CmPd3 in #221 | DFT (r2SCAN) | interband ε2 (3 eV) 21 | interband ε2 (5 eV) 13
Al5ZnLa6 in #65 | DFT (r2SCAN) | interband ε2 (0.5 eV) 12 | interband ε2 (0.75 eV) 15 | interband ε2 (1 eV) 31 | interband ε2 (1.25 eV) 48 | interband ε2 (1.5 eV) 41 | interband ε2 (2 eV) 22
Co3W2P in #194 | DFT (r2SCAN) | interband ε2 (0.5 eV) 64 | interband ε2 (0.75 eV) 59 | interband ε2 (1 eV) 48 | interband ε2 (1.25 eV) 49 | interband ε2 (1.5 eV) 44 | interband ε2 (2 eV) 24
Hf3CN2 in P-3m1 | DFT (r2SCAN) | interband ε2 (0.5 eV) 14 | interband ε2 (0.75 eV) 4.4 | interband ε2 (1 eV) 2.2 | interband ε2 (1.25 eV) 1.3 | interband ε2 (1.5 eV) 0.94 | interband ε2 (2 eV) 1.0
Ti3NbFe4 in P4/mmm | DFT (r2SCAN) | interband ε2 (0.5 eV) 53 | interband ε2 (0.75 eV) 33 | interband ε2 (1 eV) 26 | interband ε2 (1.25 eV) 24 | interband ε2 (1.5 eV) 22 | interband ε2 (2 eV) 20
Zn2Ag4Sr3 in #12 | DFT (r2SCAN) | interband ε2 (3 eV) 3.6 | interband ε2 (5 eV) 3.1
Zr5ScC6 in #12 | DFT (r2SCAN) | interband ε2 (3 eV) 8.9 | interband ε2 (5 eV) 8.2
Pd2La in #63 | DFT (r2SCAN) | interband ε2 (0.5 eV) 44 | interband ε2 (0.75 eV) 37 | interband ε2 (1 eV) 24 | interband ε2 (1.25 eV) 18 | interband ε2 (1.5 eV) 18 | interband ε2 (2 eV) 15